Calculated properties

α-cristobalite SiO2(101) slab bearing 4.9 single silanols (≡Si-OH) per square nanometer of surface, band of the Ge-O stretch of OH bonded to Ge (mixed with the motion of the slab's own bonds; the lower in wavenumber of 2 such; one mode per cell) at the reacting site after the step Ge-O-H* + Hf(NMe2)4 → Ge-O-Hf(NMe2)3* + HNMe2 (earlier: GeCl4 binds at O-H and loses Cl as HCl, then H2O replaces the grafted group's Cl with OH, releasing HCl (three times)), 1.6 nm² surface cell; r2SCAN+rVV10 (remark: the product may have lower forms; less sure, as it couples to atoms that were held); share of the named motion in the band: 57 %
clean Ru(0001) surface, band of the bend of CH bonded to two C and Ru (mixed with the C-C stretch of CH bonded to two C and Ru; C-C stretch of CH bonded to two C; the 4th highest in wavenumber of 6 such; 2 modes per cell) at the reacting site before the step C5H5* + H* → CpH (earlier: CpH dissociates at a bond to H), 1.0 nm² surface cell; r2SCAN+rVV10; share of the named motion in the band: 40 %
β-Si3N4(0001) with 6.0 NH2 and 6.0 NH per nm², band of the skeletal bend at C bonded to three C and Hf (mixed with the skeletal bend at CH bonded to two C and Hf; the higher in wavenumber of 2 such; 3 modes per cell) at the reacting site after the step N-H* + Hf(MeCp)2Me(OMe) → N-Hf(MeCp)2(OMe)* + CH4, 1.5 nm² cell; r2SCAN+rVV10 (remark: the product may have lower forms); share of the named motion in the band: 41 %